We ran r2SCAN meta-GGA on ordered Mg<sub>0.6</sub>Zn<sub>0.4</sub> (space group P4<sub>2</sub>/mnm, #136) and found that its electrons per atom (filled shells, Zn 3d) is 10 and its band centre from the Fermi level (filled shells, Zn 3d) is -7.74 eV.

We ran r2SCAN meta-GGA on SnP<sub>4</sub>O<sub>11</sub> (space group P-1, #2) and found that its electrons per atom (filled shells, Sn 5s) is 1.8, its band centre from the valence band top (filled shells, Sn 5s) is -2.79 eV, its electrons per atom (filled shells, Sn 5p) is 0.9, its band centre from the valence band top (filled shells, Sn 5p) is -4.18 eV, its electrons per atom (filled shells, P 3p) is 1.1 and its band centre from the valence band top (filled shells, P 3p) is -6.80 eV.